{"compound": "elementary step CH₃CCCCH* + O* → CH₂CCCCH* + OH* on Mo(110)", "method": "harmonic transition-state theory on RPBE//rev-vdW-DF2", "log10(kf/s⁻¹) at 200 °C, per site at unit coverages": -4.0, "log10(kf/s⁻¹) at 300 °C, per site at unit coverages": -1.1, "log10(kf/s⁻¹) at 400 °C, per site at unit coverages": 1.0, "log10 of the site-normalized backward rate constant in s⁻¹ at unit coverages, 300 °C": 9.7}
{"compound": "reaction RuO(tmm)* → Ru(tmm)* + O* on Ru(10-11)", "system": "tmm: trimethylenemethane", "method": "harmonic transition-state theory on rev-vdW-DF2", "remark": "this method missed its lab check on barriers", "200 °C forward rate constant, log10(k/s⁻¹)": 7.2, "300 °C forward rate constant, log10(k/s⁻¹)": 8.2, "400 °C forward rate constant, log10(k/s⁻¹)": 8.9, "log10 of the site-normalized backward rate constant in s⁻¹ at unit coverages, 300 °C": 7.1}
{"compound": "HF* → F* + H* on F-precovered Rh(111) (13.9 F atoms/nm²)", "system": "simulation cell of 1.01 nm² in the surface plane", "method": "harmonic transition-state theory on optB88-vdW//rev-vdW-DF2", "remark": "the same calculation in rev-vdW-DF2 missed its lab check on clean surfaces' barriers; an adsorbed state may be short-lived; the reactant is unbound in this method, so this means little", "200 °C forward rate constant, log10(k/s⁻¹)": -10.0, "300 °C forward rate constant, log10(k/s⁻¹)": -6.0, "400 °C forward rate constant, log10(k/s⁻¹)": -3.2}
{"compound": "loss of one H atom from adsorbed CH₂OH to the Co/Si-terminated CoSi(100) surface, leaving HCHO* and H*", "method": "harmonic transition-state theory on optB88-vdW//rev-vdW-DF2", "remark": "the same calculation in rev-vdW-DF2 missed its lab check on barriers", "200 °C forward rate constant, log10(k/s⁻¹)": 7.4, "300 °C forward rate constant, log10(k/s⁻¹)": 8.4, "400 °C forward rate constant, log10(k/s⁻¹)": 9.1, "log10 of the site-normalized backward rate constant in s⁻¹ at unit coverages, 300 °C": 4.5}